Zn4SiGe3N8 (space group P1) by PBE+D3(BJ) (remark: doubtful: it includes the strain energy of another functional's geometry) -> mixing enthalpy with respect to Pna21 ZnGeN2 and Pna21 ZnSiN2 4.417 meV per atom
InGaN2 (space group P3m1), (11-20)-oriented surface, film 5.0 angstroms in thickness by vdW-DF2 (remark: doubtful: it includes the strain energy of another functional's geometry) -> specific surface energy 1.29 J m-2
ThCu2 (space group P6/mmm), (10-11) surface, 10.1 Å film by GGA-PBEsol -> specific surface energy 1.35 J m-2
TaW2Si6 (space group Fmmm), (001)-oriented surface, film 13.8 angstroms in thickness by GGA-PBE -> average nearest-neighbor distance 2.585 Å, film thickness measured between the outermost atomic centers 11.65 Å, shortest interatomic distance 2.516 Å
tetragonal MgF2 by r²SCAN (remark: doubtful: it includes the strain energy of another functional's geometry) -> E_f -3.88 eV per atom; vs observed: formation enthalpy = -1124.2 kJ/mol, or -3.8839 eV/atom (sellaite, 298.15 K)
RhRu2 (space group P-3m1), (0001)-oriented surface, film 13.2 angstroms in thickness by PET-MAD-S 1.6 (machine-learned potential) -> specific surface energy 2.86 J m-2
InSb, (110)-oriented surface, film 4.6 angstroms in thickness by WC (remark: doubtful: it includes the strain energy of another functional's geometry) -> specific surface energy 0.40 J m-2
PtPdMg2 (space group C2/m), (010)-oriented surface, film 7.5 angstroms in thickness by r²SCAN (remark: doubtful: it includes the strain energy of another functional's geometry) -> specific surface energy 1.20 J m-2
zinc blende CdS (space group F-43m), (110)-oriented surface, film 14.5 angstroms in thickness by GGA-PBE -> average nearest-neighbor distance 2.525 Å, film thickness measured between the outermost atomic centers 12.85 Å, shortest interatomic distance 2.477 Å
InAlO3 (space group P6_3/mmc), neutral vacancy on the O sublattice (3-fold site), periodic cell with 30 atoms by GGA-PBEsol -> average nearest-neighbor outward relaxation at the defect site 0.006 Å, maximum atomic displacement in the host lattice 0.040 Å
MgZn3O4 (space group P3m1), (11-20)-oriented surface, film 8.2 angstroms in thickness by GGA-PBE -> average nearest-neighbor distance 1.940 Å, film thickness measured between the outermost atomic centers 6.603 Å, shortest interatomic distance 1.870 Å
In3Ga3Se4Te2 (space group Cm), sheet, 2 layers by revTPSS (remark: doubtful) -> VBM depth below vacuum 5.31 eV
Ca6SiGeN2 (space group Fm-3m) by r²SCAN -> incompressibility 62 GPa
LiBi (space group P4/mmm), (110) surface, 7.1 Å film by WC (remark: doubtful: it includes the strain energy of another functional's geometry) -> specific surface energy 0.48 J m-2
Tl3AsSe2S (space group Cm) by GGA-PBEsol -> volume per atom 26.9 Å³/atom
ZnGa2S4, Cu atom occupying a Zn lattice site in a sheet, on 1 of 4 sublattice sites by GGA-PBEsol -> ΔE_sub 1.20 eV
MgPbSeTe (space group R3m), neutral vacancy on the Se sublattice, pure-element reservoirs, 28-atom supercell by PW91 (remark: doubtful: it includes the strain energy of another functional's geometry) -> formation energy 2.54 eV
MnCoBiSb3 (space group Pm) by SevenNet-l3i5 (machine-learned potential) (remark: doubtful: the cell and its end members may not have kept one structure) -> mixing enthalpy with respect to P2/m MnCoSb4 and P2/m MnCoBi4 4.282 meV per atom
WGeSi (space group C2/m), (100)-oriented surface, film 12.4 angstroms in thickness by GGA-PBEsol -> average nearest-neighbor distance 2.591 Å, film thickness measured between the outermost atomic centers 10.70 Å, shortest interatomic distance 2.508 Å
Ag2ReTcO8 (space group I-4) by GGA-PBE -> density ρ 5.856 g cm⁻³, average nearest-neighbor distance 1.873 Å, a 5.540 Å, average distance from Tc to its 4 nearest neighbors 1.735 Å
NiCuAl (space group Cm), (010) surface, 4.1 Å film by EAM (force field) -> specific surface energy 1.66 J m-2
NbWS3Se (space group Cm), freestanding sheet, thickness of 2 layers by PBE+D3(BJ) -> energy of cleavage 0.58 J m-2
Hg5In2Te8 (space group I-4m2), Ga atom occupying a Hg lattice site (site 1 of 2), on 1 of 10 sublattice sites by GGA-PBEsol -> a 9.127 Å, c-axis length 12.41 Å, avg. dopant–NN distance (4 neighbors) 2.669 Å, relative variation of the volume per atom -0.346 %
Al2BN3 (space group Cmc2_1), (100)-oriented surface, film 4.5 angstroms in thickness by r2SCAN+D4 -> E_vac − E_CBM 2.40 eV